Simulation summary

F on O's site in amorphous In-Ga-Zn oxide (In:Ga:Zn = 1:3:2), at an O site originally bonded to Ga at 1.84 Å, Ga at 1.85 Å, Zn at 1.99 Å by HISS (remark: a learned potential made the glass; not checked against measurements; one site in one model; it settled at another place or with other bonds) → Fermi level, counted upwards from the conduction band minimum, at which the ion takes two electrons and parts into a neutral O vacancy and a distant ion (charge +1) -0.20 eV
am-Ga2O3, O atom (bonded to 2 Ga; to 3 Ga without the defect; 1.60 Å from the defect) at interstitial H (charge -1; as a hydroxyl; nearest metals Ga at 2.4 Å, Ga at 2.4 Å, Ga at 2.5 Å, Ga at 3.0 Å and Ga at 3.2 Å) by HSE06 on r2SCAN geometries (remark: such values missed their lab check; a learned potential made the glass; metals trap two of the electrons) → ¹⁷O quadrupolar coupling constant C_Q 4.95 MHz
La+P co-substituted Hf0.5Zr0.5O2 with the tetragonal P42/nmc structure (cation-site fractions: 3.12% La, 3.12% P), stress-free, one quasi-random Hf15Zr15LaPO64 cell by r2SCAN+rVV10 (remark: not checked against measurements) → pseudocubic short-axis length 5.082 angstrom, intermediate pseudocubic lattice constant 5.088 angstrom, longest pseudocubic lattice parameter 5.206 angstrom
reaction Ir(Me-amd)(CO)2* → Ir(CO)2* + Me-amd* on Ir(111) precovered with 7.4 O per nm², 1.61 nm² cell, Me-amd: N,N'-dimethylacetamidinate by rev-vdW-DF2 (remark: this method missed its lab check on clean surfaces' barriers; DFT didn't follow the whole path) → reaction barrier measured from the adsorbed reactant 0.96 eV, ETS − E(gas-phase reactant) -1.31 eV
Mn substituting for Ti at the (113) twin boundary in C54 TiSi2, 1.4 solute atoms per nm², with a the shortest axis and c the longest by r2SCAN + Landauer transport (remark: this method missed its lab check on pure metals' clean boundaries; what a magnetic solute adds depends strongly on the functional; the functionals differ on the solute's moment; may not be converged) → spin-resolved specific resistance (spin up) 3.79 fΩ m², spin-down specific resistance 3.55 fΩ m²
α-Al2O3, Mg replacing Al neighboring N replacing O, charge +1, spin 1/2, about C1 symmetry, nucleus: O with 1 N at 1.42 Å, 1 Mg at 1.95 Å and 2 Al at 1.97 to 2.15 Å, 1.42 Å from the atom with the most spin by hybrid DFT (HSE06) → spin-up minus spin-down p occupation in the atom's PAW sphere 0.067 electrons
AlSb (110) surface, otherwise clean, reaction H2(g) + CH3* → H* + CH4(g) (exchange with a surface group; the molecule's H atom bonds to the surface group's C atom, and the rest of the molecule stays on the surface) at a surface Al atom, a neighbouring Sb bears H, 1.61 nm² cell by RPBE//r2SCAN+rVV10 (remark: not checked against measurements) → binding energy before reaction (negative if bound) 0.05 eV, energy of the separated products relative to the separated reactants -0.11 eV, E_rxn at the most stable site found (separated products vs. separated reactants) -0.38 eV, pre-desorption reaction energy, from separated reactants to adsorbed products 0.00 eV, E_des (product) -0.11 eV
the reaction WCl6* → WCl5* + Cl* on Si-terminated tetragonal WSi2(112) precovered with 4.8 CH3 per nm², 1.24 nm² cell by r2SCAN+rVV10//rev-vdW-DF2 (remark: the same calculation in rev-vdW-DF2 missed its lab check on clean surfaces' barriers; an adsorbed state may be short-lived; the barrier may be too high, as the path starts above the reactants' lowest state; the layer rearranges into a higher form than its reference, and a lower one may exist) → reverse Ea relative to isolated adsorbed products 0.45 eV